Computed values

CuHfTaS5 in P21/m was studied in r2SCAN+rVV10, where its formation energy equals -1.21 eV/atom.

Within r2SCAN+rVV10, Ca₃NPb in Pnma is found to have a formation energy of -0.93 eV/atom.

GeTeZr in P4/nmm was studied in r2SCAN+rVV10, where its formation energy equals -0.92 eV/atom.

potassium tetracyanopalladate(II) in I4₁/amd was studied in HSE06, where its formation energy equals -0.12 eV/atom.

BF₄SbZn₂ in Pna2₁ was studied in r2SCAN+rVV10, where its formation energy equals -2.02 eV/atom.

K₂O₄ScY in P2/m was studied in r2SCAN, where its formation energy equals -3.00 eV/atom.

NbPS in Immm was studied in r2SCAN, where its formation energy equals -0.96 eV/atom.

Cl₆Cs₂MnSn in P4/mmm was studied in r2SCAN+rVV10, where its formation energy equals -1.84 eV/atom.

TaNb2Sn in P42/mmc was studied in r2SCAN, where its formation energy equals -0.18 eV/atom.

Within r2SCAN+rVV10, OsTe2 in Pnnm is found to have a formation energy of -0.15 eV/atom.

Mo₃Tc in Fm-3m was studied in r2SCAN, where its formation energy equals 0.04 eV/atom.

Within r2SCAN, Al₇Ba₂Pd in P4mm is found to have a formation energy of -0.39 eV/atom.

AlCuP₄Si₂ in I-4 was studied in r2SCAN, where its formation energy equals -0.41 eV/atom.

O₅Ti₂Tl₂ in C2/m was studied in r2SCAN, where its formation energy equals -2.46 eV/atom.

LuAgBi2 in P4/nmm was studied in r2SCAN, where its formation energy equals -0.36 eV/atom.

Within r2SCAN, quaternary Heusler CoFeMnSi is found to have a formation energy of -0.31 eV/atom.

AuCaZn in Pnma was studied in BEEF-vdW, where its formation energy equals -0.62 eV/atom.

diruthenium phosphide in Pnma (no spin) was studied in r2SCAN, where its formation energy equals -0.44 eV/atom.

FeOCl-type ScOCl in Pmmn was studied in HSE06, where its formation energy equals -3.16 eV/atom. Experimentally, it has a formation enthalpy of -957.3 kJ/mol (298 K).

Within r2SCAN, AuF₂Rb in R-3m is found to have a formation energy of -1.83 eV/atom.

Within r2SCAN, K₃NbO₇W in Cm is found to have a formation energy of -2.50 eV/atom.

half-Heusler PtSnTh was studied in r2SCAN, where its formation energy equals -1.18 eV/atom.

Within r2SCAN+rVV10, Bi₅Cd₂Li₅ in P4mm is found to have a formation energy of -0.29 eV/atom.

Within r2SCAN+rVV10, STe₂Th in P2₁/m is found to have a formation energy of -1.41 eV/atom.

Within r2SCAN+rVV10, LiC5O4N2H3·H2O in P1 is found to have a formation energy of -0.86 eV/atom.

Cs₂LiO₄V in Cmc2₁ was studied in r2SCAN, where its formation energy equals -2.45 eV/atom.

Within r2SCAN, Ba₃BeO₃Te in P6₃/mmc is found to have a formation energy of -2.67 eV/atom.

Au₂BaKSb₂ in P-3m1 was studied in r2SCAN+rVV10, where its formation energy equals -0.75 eV/atom.

Ag₂SrTl in Cmcm was studied in r2SCAN, where its formation energy equals -0.22 eV/atom.

AsCd₂Na₂Sn in P4mm was studied in r2SCAN, where its formation energy equals -0.33 eV/atom.

Within r2SCAN, BiCl₂LaO₂ in Pmma is found to have a formation energy of -2.48 eV/atom.

O₆TeW in P2₁/c was studied in r2SCAN, where its formation energy equals -1.60 eV/atom.